* ordered Hf0.25Zr0.75S2 in R-3m, no. 166, nanosheet, 3 layers: r²SCAN+rVV10 VBM depth below vacuum 6.7 eV
* CdZn2S2Se in R3m, (11-20) surface, 3.9 Å film: r²SCAN+D4 electron affinity 3.3 eV
* FeCoPt6Cu8 in P-1: EAM (force field) isotropic shear modulus μ (Hill approximation) 47.39 GPa, E_Hill 130.3 GPa, maximum zone-centre phonon frequency ω_max of the modelled cell 272.4 cm-1, formation energy referenced to the C2/m phases of CoPt3Cu4 and FePt3Cu4 -0.654 meV atom⁻¹, Poisson's ratio ν_H in the Hill approximation 0.374, polycrystalline longitudinal sound velocity 3.961 km/s
* ordered Hg0.5Zn0.5Se in Pmn2_1, no. 31, neutral Se vacancy (next to 1 Hg and 3 Zn), 32-atom cell: LDA calculated widest band gap in the vicinity of the Fermi level 0.523 eV, calculated electronic gap between occupied and empty levels 0.523 eV
* ordered PbSe0.375S0.375Te0.25 in F222, no. 22: vdW-DF-cx (remark: doubtful: the gap is so narrow that the bands may be inverted) CBM effective mass 0.15 m_0
* Ca3Ga3PtSn2 in P31m, no. 157, neutral Sn on the Ga site, 27-atom cell: r²SCAN+SOC DOS within ~0.4 eV of E_F 0.261 states/eV per atom
* BeSe in P4/nmm, I substituting for Se, 1 in 16: LDA (remark: doubtful: it includes the strain energy of another functional's geometry) substitution energy 2.4 eV
* Cu3N in Pm-3m, Sn substituting for Cu, 1 in 24: PET-OMat-S (machine-learned potential) substitution energy 0.9 eV